Computed values

Within rev-vdW-DF2//r2SCAN+rVV10, the reaction Hf(NH2)2* + 2 F* → Hf vacancy + HfF2(NH2)2(g) at a top Hf atom (originally bonded to 6 F) on HfF4(100) (cell area 1.52 nm²) (remark: not checked against measurements) is found to have an energy cost of releasing the etch product from the surface into the gas phase of 3.46 eV.
The reaction Al(HCOO)3* → Al vacancy + Al(HCOO)3(g) at a top Al atom (originally bonded to 6 F) on 6-coordinate surface site on α-AlF3(01-12) (cell area 1.92 nm²) was studied in rev-vdW-DF2//r2SCAN+rVV10 (remark: not checked against measurements; a state may be metastable), where its energy cost of releasing the etch product from the surface into the gas phase equals 5.61 eV.
Within RPBE//r2SCAN+rVV10, the reaction BaH* + F* → Ba vacancy + BaHF(g) at a top Ba atom (originally bonded to 7 F) on BaF2(111) (1.48 nm² cell) (remark: not checked against measurements) is found to have an energy cost of releasing the etch product from the surface into the gas phase of 4.26 eV.
The reaction YCl3(PMe3)2* + 3 H* (on O) → Y vacancy holding 3 H + YCl3(PMe3)2(g) at a top Y atom (originally bonded to 5 O) on clean (111) surface of bixbyite Y2O3 (cell area 1.94 nm²) was studied in rev-vdW-DF2//r2SCAN+rVV10 (remark: not checked against measurements; a state may be metastable), where its energy cost of releasing the etch product from the surface into the gas phase equals 5.47 eV.
The reaction AlCl3(CH3CN)* + 3 H* (on O) → Al vacancy holding 3 H + AlCl3(CH3CN)(g) at a top Al atom (originally bonded to 3 O) on bare α-Al2O3(0001) (1.37 nm² cell) was studied in ωB97M-V//r2SCAN+rVV10 (remark: not checked against measurements; a state may be metastable), where its energy cost of releasing the etch product from the surface into the gas phase equals 2.90 eV.
The reaction Ga(N2H4)2* + 3 F* → Ga vacancy + GaF3(N2H4)2(g) at a top Ga atom (originally bonded to 5 F) on GaF3(01-12) (5-fold-coordinated site) (cell area 2.01 nm²) was studied in RPBE//r2SCAN+rVV10 (remark: not checked against measurements; a state may be metastable), where its energy cost of releasing the etch product from the surface into the gas phase equals 1.95 eV.
Within r2SCAN+rVV10, the reaction Mg(C2H5)2* → Mg vacancy + Mg(C2H5)2(g) at a top Mg atom (originally bonded to 5 F) on MgF2(110) (cell area 1.58 nm²) (remark: not checked against measurements) is found to have an energy cost of releasing the etch product from the surface into the gas phase of 3.35 eV.
Within r2SCAN+rVV10, the reaction Ag(Me2amd)* → Ag vacancy + Ag(Me2amd)(g) (Me2amd = N,N'-dimethylacetamidinate) at a top Ag atom (originally bonded to 4 Cl) on AgCl(100) (cell area 1.81 nm²) (remark: not checked against measurements; the whole slab distorted, so it may not be the real surface) is found to have an energy cost of releasing the etch product from the surface into the gas phase of 3.62 eV.
Within r2SCAN+rVV10, the reaction CaH* + F* → Ca vacancy + CaHF(g) at a top Ca atom (originally bonded to 7 F) on CaF2(111) (cell area 1.52 nm²) (remark: not checked against measurements) is found to have an energy cost of releasing the etch product from the surface into the gas phase of 6.30 eV.
The reaction Sn(THF)* + 4 F* → Sn vacancy + SnF4(THF)(g) at a top Sn atom (originally bonded to 6 F) on SnF4(001) (cell area 1.65 nm²) was studied in rev-vdW-DF2//r2SCAN+rVV10 (remark: not checked against measurements), where its energy cost of releasing the etch product from the surface into the gas phase equals 3.78 eV.
The reaction CrCl2* + F* → Cr vacancy + CrFCl2(g) at a top Cr atom (originally bonded to 5 F) on CrF3(01-12) (5-fold-coordinated site) (cell area 1.27 nm²) was studied in RPBE//r2SCAN+rVV10 (remark: not checked against measurements; a state may be metastable; includes a rearrangement of the surface), where its energy cost of releasing the etch product from the surface into the gas phase equals 2.41 eV.
The reaction La(CF3COO)* + 2 F* → La vacancy + LaF2(CF3COO)(g) at a top La atom (originally bonded to 9 F) on LaF3(0001) (cell area 1.33 nm²) was studied in RPBE//r2SCAN+rVV10 (remark: not checked against measurements), where its energy cost of releasing the etch product from the surface into the gas phase equals 2.45 eV.
Within r2SCAN+rVV10, the reaction Zn(THF)* + 2 F* → Zn vacancy + ZnF2(THF)(g) at a top Zn atom (originally bonded to 5 F) on ZnF2(110) (cell area 1.65 nm²) (remark: not checked against measurements) is found to have an energy cost of releasing the etch product from the surface into the gas phase of 4.66 eV.
Within r2SCAN+rVV10, the reaction Mn(CNCH3)2* + 2 Cl* → Mn vacancy + MnCl2(CNCH3)2(g) at a top Mn atom (originally bonded to 5 Cl) on MnCl2(10-14) (1.58 nm² cell) (remark: not checked against measurements; a state may be metastable) is found to have an energy cost of releasing the etch product from the surface into the gas phase of 2.50 eV.
The reaction FeBr* + 2 F* → Fe vacancy + FeF2Br(g) at a top Fe atom (originally bonded to 5 F) on FeF3(01-12) (5-fold-coordinated site) (cell area 1.33 nm²) was studied in ωB97M-V//r2SCAN+rVV10 (remark: not checked against measurements; a state may be metastable), where its energy cost of releasing the etch product from the surface into the gas phase equals 4.77 eV.
The reaction Hf(OCH3)2* + 2 F* → Hf vacancy + HfF2(OCH3)2(g) at a top Hf atom (originally bonded to 6 F; already out on the surface, 6.3 Å from its lattice site) on fluorine-terminated m-HfO2(-111) with a F surface density of 18.3 nm⁻² (rebuilt surface, 1.31 nm² simulation cell) was studied in HSE06-D3(BJ)//r2SCAN+rVV10 (remark: not checked against measurements; includes a rearrangement of the surface; the surface has many rebuilt forms, and lower ones may exist; the surface is metastable, as it has a lower form), where its energy cost of releasing the etch product from the surface into the gas phase equals 2.96 eV.
Within RPBE//r2SCAN+rVV10, the reaction Cu(Me2amd)* + Cl* → Cu vacancy + CuCl(Me2amd)(g) (Me2amd = N,N'-dimethylacetamidinate) at a top Cu atom (originally bonded to 4 Cl) on CuCl2(001) (cell area 1.67 nm²) (remark: not checked against measurements; a ligand is more a radical than an anion; a lower magnetic state may exist; its electronic state is in doubt) is found to have an energy cost of releasing the etch product from the surface into the gas phase of -0.28 eV.
Within r2SCAN+rVV10, the reaction Pb(acac)2* → Pb vacancy + Pb(acac)2(g) at a top Pb atom (originally bonded to 7 F) on beta-PbF2 (111) (cell area 1.35 nm²) (remark: not checked against measurements; a state may be metastable; may include a rearrangement of the surface; the vacancy's form may be peculiar to r2SCAN+rVV10) is found to have an energy cost of releasing the etch product from the surface into the gas phase of 2.33 eV.